Simulation summary

Within r2SCAN, TiTaV3Al2C3 (space group R3m) is found to have a volume per atom of 12 Å^3/atom.
1L-GeS contacted by Tl (0001) was studied in r2SCAN+rVV10, where its Wad (unrelaxed) equals 0.480 J/m^2, its equilibrium interlayer distance deq equals 3.02 Å, its contact work function equals 3.62 eV and its vacuum level shift on adding the 2D layer equals 0.323 eV.
a Ce (111)/K-terminated KMgF3 (001) (cubic perovskite structure) stack was studied in r2SCAN+rVV10, where its interlayer distance at the interface equals 3.10 Å.
Within HSE06 + SOC, the InAs/AlAs0.125Sb0.875 interface, coherently strained to (001)-oriented InP is found to have a conduction band lineup (AlAs0.125Sb0.875 measured from InAs) of 1.08 eV, a valence band lineup (InAs measured from AlAs0.125Sb0.875) of -0.220 eV, a theoretical bandgap of InAs of 0.319 eV and a theoretical bandgap of AlAs0.125Sb0.875 of 1.18 eV.
Ir(111) on In2O3(0001) (corundum structure) was studied in r2SCAN+rVV10, where its interlayer distance at the interface equals 2.36 Å.
Within r2SCAN+rVV10, a F-43m GaN (110)/F-43m ScAuSn (110) junction is found to have a work of interfacial separation of 2.19 J/m^2, a shortest interatomic distance across the interface of 2.11 Å and an interface dipole of -0.240 eV.
Within r2SCAN+rVV10 with HSE06 band edges, monolayer ZrSSe stacked on monolayer MoSSe is found to have a conduction band lineup (ZrSSe measured from MoSSe) of -1.25 eV.
Fm-3m NdSb (100) deposited on P4_2/mnm MgTa2O6 (100) was studied in r2SCAN+rVV10 with HSE06 band edges (remark: this method failed a lab check: a barrier's change between two metals on one substrate; 4f levels left out), where its Ec − EF at the interface equals 0.404 eV and its EF − Ev at the interface equals 4.04 eV.
Within r2SCAN+rVV10, a Pmn2_1 Cu2CdSiS4 (110)/R-3m RbYS2 (10-11) junction is found to have a work of interfacial separation of 0.547 J/m^2, a shortest interatomic distance across the interface of 2.26 Å and an interface dipole of 1.44 eV.
Within r2SCAN+rVV10 with HSE06 band edges, I4/mmm ZrAl3 (001) deposited on Fd-3m ZnGa2O4 (100) (remark: this method failed a lab check: a barrier's change between two metals on one substrate) is found to have an Ec − EF at the interface of 0.618 eV and an EF − Ev at the interface of 3.80 eV.
Within r2SCAN+rVV10 with HSE06 band edges, Pm-3m PrCd (110) deposited on Fm-3m CaS (100) (remark: this method failed a lab check: a barrier's change between two metals on one substrate; 4f levels left out) is found to have an Ec − EF at the interface of 0.392 eV and an EF − Ev at the interface of 3.00 eV.
a Fm-3m Na2Se (110)/F-43m CdTe (110) junction was studied in r2SCAN+rVV10, where its work of interfacial separation equals 0.776 J/m^2, its shortest interatomic distance across the interface equals 2.71 Å and its interface dipole equals -1.36 eV.